First-principles data

hexagonal CaCuSb (P63/mmc) by r²SCAN => density of states N(E) averaged over approximately EF ± 0.4 eV 0.187 states/eV per atom
cubic BaNbO3, Cd incorporated on the Nb sublattice, 1-in-8 replacement by PBEsol => density of states N(E) averaged over approximately EF ± 0.4 eV 0.285 states/eV per atom
tetragonal WFeIr6 (P4/mmm), Au incorporated on the Ir sublattice (site 2 of 2), 1-in-24 replacement by r²SCAN => density of states N(E) averaged over approximately EF ± 0.4 eV 0.577 states/eV per atom, total magnetization of the cell 0.000 μB, maximum site-projected spin moment 3.448 μB
MgTi2Pd4Zn (R-3m) by HISS => density of states N(E) averaged over approximately EF ± 0.4 eV 0.561 states/eV per atom
Zr3Nb2Ge3 (P63/mcm), Sn substituting for Ge, 1 in 12 by HSE06 => density of states N(E) averaged over approximately EF ± 0.4 eV 0.447 states/eV per atom
h-gallium monotelluride, Ag incorporated on the Ga sublattice, 1-in-16 replacement by rVV10 => density of states N(E) averaged over approximately EF ± 0.4 eV 0.157 states/eV per atom
CoNb2Se6 (C2/m) by rev-vdW-DF2 => density of states N(E) averaged over approximately EF ± 0.4 eV 0.693 states/eV per atom
cubic CrIr3 (Pm-3m), Ni incorporated on the Ir sublattice, 4.17% Ni doping by r²SCAN => density of states N(E) averaged over approximately EF ± 0.4 eV 0.716 states/eV per atom, spin polarisation near the Fermi level 33.95 %, total magnetization of the cell 11.59 μB, maximum site-projected spin moment 2.400 μB
hexagonal Sc2AlN (P63/mmc), C incorporated on the N sublattice, 25% C doping by LDA => density of states N(E) averaged over approximately EF ± 0.4 eV 0.607 states/eV per atom
monoclinic Sc4CNSe2 (P2/m), Ti incorporated on the Sc sublattice (next to 2 C and 1 N), 1-in-16 replacement by HSE06 => density of states N(E) averaged over approximately EF ± 0.4 eV 0.243 states/eV per atom
tetragonal MgY2Sn9 (P4/mmm) by r²SCAN => density of states N(E) averaged over approximately EF ± 0.4 eV 0.452 states/eV per atom
ZrCu5 (P6/mmm), Ta substituting for Zr, 1 in 6 by OFR2 => density of states N(E) averaged over approximately EF ± 0.4 eV 0.700 states/eV per atom
Sc4PtAu3 (Pmmm), neutral Au-on-Sc antisite (next to 4 Au, 4 Pt and 6 Sc), 32-atom cell by HISS => density of states N(E) averaged over approximately EF ± 0.4 eV 0.440 states/eV per atom
monoclinic CaYIr2Ga (C2), neutral Ca on the Y site, simulation box of 35 atoms by PBEsol => density of states N(E) averaged over approximately EF ± 0.4 eV 0.495 states/eV per atom
Fe4Pt (I4/m), Zn substituting for Pt, 1 in 5 by HSEsol => density of states N(E) averaged over approximately EF ± 0.4 eV 0.315 states/eV per atom, spin polarisation near the Fermi level -28.12 %, total magnetization of the cell 61.44 μB, maximum site-projected spin moment 3.172 μB
tetragonal CaY2AlO (P4/mmm), neutral Y on the Al site, simulation box of 30 atoms by optPBE-vdW => density of states N(E) averaged over approximately EF ± 0.4 eV 0.675 states/eV per atom
monoclinic La5Sn2O12 (C2/m) by r²SCAN => density of states N(E) averaged over approximately EF ± 0.4 eV 0.834 states/eV per atom
orthorhombic Sn5Ge2Si3 (Imm2) by r²SCAN+D3(BJ)-ATM => density of states N(E) averaged over approximately EF ± 0.4 eV 0.092 states/eV per atom
A15 V3Ni by AM05 => density of states N(E) averaged over approximately EF ± 0.4 eV 1.346 states/eV per atom
orthorhombic Mn2Cr6Co (Immm) by r²SCAN (remark: doubtful) => density of states N(E) averaged over approximately EF ± 0.4 eV 0.750 states/eV per atom, spin polarisation near the Fermi level -34.08 %, maximum site-projected spin moment 3.547 μB
Fe2GaSi (P4/mmm), neutral N interstitial, 32-atom cell by r²SCAN => density of states N(E) averaged over approximately EF ± 0.4 eV 0.561 states/eV per atom, spin polarisation near the Fermi level 0.40 %, maximum site-projected spin moment 0.209 μB
tetragonal Hf2Si (dihafnium silicide) (I4/mcm), Pt incorporated on the Hf sublattice, 1-in-16 replacement by r²SCAN+SOC => density of states N(E) averaged over approximately EF ± 0.4 eV 0.513 states/eV per atom
monoclinic NiAg3Cu2Al8 (Pm) by mBEEF => density of states N(E) averaged over approximately EF ± 0.4 eV 0.328 states/eV per atom
orthorhombic WPt2Ge3 (Pmc21), neutral Ge-site vacancy (next to 2 Ge, 5 Pt and 1 W), simulation box of 24 atoms by HSE06 => density of states N(E) averaged over approximately EF ± 0.4 eV 0.254 states/eV per atom